Simulation summary

| Compound | Symmetry | Theory | D_calc [g/cm3] | Atomisation energy per atom [eV/atom] |
|---|---|---|---|---|
| Ta2O3F4 | P4/mbm, #127 | DFT (r2SCAN) | 6.93 | 6.37 |